At the PBEsol level, a neutral vacancy on the vanadium sublattice in magnesium vanadium germanide MgVGe [P4/nmm] (supercell size: 24 atoms) shows an electronic DOS in a window of about ±0.4 eV centered on the Fermi energy of 0.640 states/eV per atom.
According to PBEsol, zinc-site magnesium in intermetallic LaAu₂Zn₂ [I4/mmm] (1 out of 10) has an electronic DOS in a window of about ±0.4 eV centered on the Fermi energy of 0.550 states/eV per atom.
At the r2SCAN+rVV10 level, aluminum-site indium (next to 3 Ag, 6 Al and 3 Cu) in intermetallic Ag₂CuAl₄ [R3m] (1 out of 16) shows an electronic DOS in a window of about ±0.4 eV centered on the Fermi energy of 0.319 states/eV per atom.
At the HISS level, the molybdenum ruthenium nitride Mo₇RuN₈ [P3m1] shows an electronic DOS in a window of about ±0.4 eV centered on the Fermi energy of 0.247 states/eV per atom.
According to r2SCAN+D3(BJ), intermetallic Sr₂Ir₃AgGa₄ [P4̄m2] has an electronic DOS in a window of about ±0.4 eV centered on the Fermi energy of 0.445 states/eV per atom.
At the r2SCAN level, a neutral Pd vacancy (next to 6 Ag and 6 Pd) in Pd5Ag4 [I4/mmm] (27-atom cell) shows an electronic DOS in a window of about ±0.4 eV centered on the Fermi energy of 0.616 states/eV per atom.
According to HSEsol, copper-site lithium in zirconium copper telluride Zr₂CuTe₄ [I4₁/amd] (1 out of 4) has an electronic DOS in a window of about ±0.4 eV centered on the Fermi energy of 0.408 states/eV per atom.
According to vdW-DF3-opt1, Au substituting for V in CV2 [P-3m1] (1 in 18) has an electronic DOS in a window of about ±0.4 eV centered on the Fermi energy of 0.581 states/eV per atom.
According to PBEsol, boron-site sulfur in platinum boride Pt₂B [P6₃/mmc] (1 out of 8) has an electronic DOS in a window of about ±0.4 eV centered on the Fermi energy of 0.448 states/eV per atom.
At the LDA level, a neutral vacancy on the zinc sublattice in intermetallic Mg₆ZnGa [Amm2] (supercell size: 32 atoms) shows an electronic DOS in a window of about ±0.4 eV centered on the Fermi energy of 0.355 states/eV per atom.
At the r2SCAN level, ordered Ta₃.₅Nb₀.₅N₃ [C2/m] shows an electronic DOS in a window of about ±0.4 eV centered on the Fermi energy of 0.312 states/eV per atom, a G_H of 175.9 GPa, a VRH-averaged elastic modulus E of 447.2 GPa, an ω_max(Γ) of the simulation cell of 638.7 1/cm, an energy of mixing ΔE_mix (reference states: Nb₄N₃ and Ta₄N₃, both in space group I4/mmm) of 3.373 meV atom⁻¹ and a ν_VRH of 0.271.
At the r2SCAN+rVV10 level, gold-site nickel in intermetallic Au₂Zn₃ [P3̄m1] (1 out of 18) shows an electronic DOS in a window of about ±0.4 eV centered on the Fermi energy of 0.334 states/eV per atom.